Calculated properties

amorphous indium gallium oxide with an atomic In:Ga ratio of 2:1, O atom (neighbours Ga at 1.88 Å (which has 5 O), Ga at 1.98 Å (6 O), In at 2.18 Å (5 O), In at 2.50 Å (4 O); 2.75 Å from the defect) at an O vacancy (charge 0; the missing O was bonded to 4 In; nearest metals In at 1.6 Å, In at 2.2 Å, In at 2.2 Å, In at 2.6 Å and In at 3.6 Å) | HSE06 on r²SCAN geometries (remark: such values missed their lab check; a learned potential made the glass) | ¹⁷O NMR quadrupolar coupling parameter C_Q 3.76 MHz | electric field gradient asymmetry parameter 0.89
breakup of surface-bound Ru(CO)5 into adsorbed Ru(CO)4 and CO fragments on the (0001) face of ruthenium already carrying 7.5 NH per square nanometer, supercell area of 1.59 nm² | r²SCAN+rVV10//rev-vdW-DF2 (remark: the same calculation in rev-vdW-DF2 missed its lab check on clean surfaces' barriers; a ligand is bound by another atom than usual; an adsorbed state may be short-lived; it may split as it lands; the layer has a lower arrangement that the search missed) | forward activation barrier from the adsorbed reactant 0.10 eV
GaN, B_Ga–Li_Ga pair, total magnetization (μB): 1 for q = +1, 0 for q = 0, metastable minimum for q = 0 | DD-r²SCAN + one-dimensional multiphonon theory with HSE06 coupling (remark: the same atoms are lower as another defect; other routes probably dominate; such values missed their lab check badly, and real capture can be far faster) | direct NMP electron capture cross section, 300 K, charge state +1 6.4e-18 cm²
α-cristobalite SiO2 (101) with a trimethylsiloxy grafting density of 2.4 nm⁻² and a surface OH density of 2.4 nm⁻², F atom (in a molecule with no bond to the surface; bonded to C; one of 3 alike) of intact adsorbed CF3COOH, at a coverage of 0.61/nm² | r²SCAN+rVV10 (remark: one of several forms of this termination; at best metastable, as a reacted form is lower) | bond distance R(F–C) 1.34 angstrom | z − z(top heavy atom of the adsorbate-free surface) 1.3 angstrom